Computed values

With r²SCAN+rVV10, we obtain for Y3GeTe2 (space group Immm) an interband ε2 (3 eV) of 7.8 and an interband ε2 (5 eV) of 8.5.
Calculations on CaFeB (space group P4/nmm, tetragonal) with r²SCAN+rVV10 yield an interband ε2 (0.5 eV) of 36, an interband ε2 (0.75 eV) of 21, an interband ε2 (1 eV) of 23, an interband ε2 (1.25 eV) of 17, an interband ε2 (1.5 eV) of 11 and an interband ε2 (2 eV) of 7.7.
Calculations on LaCuGaGe2 (space group I-4m2, tetragonal) with r2SCAN yield an interband ε2 (0.5 eV) of 48, an interband ε2 (0.75 eV) of 36, an interband ε2 (1 eV) of 28, an interband ε2 (1.25 eV) of 25, an interband ε2 (1.5 eV) of 23 and an interband ε2 (2 eV) of 23.
With r2SCAN, we obtain for YPtAu (space group Cmcm, orthorhombic) an interband ε2 (0.5 eV) of 30, an interband ε2 (0.75 eV) of 26, an interband ε2 (1 eV) of 24, an interband ε2 (1.25 eV) of 20, an interband ε2 (1.5 eV) of 17 and an interband ε2 (2 eV) of 13.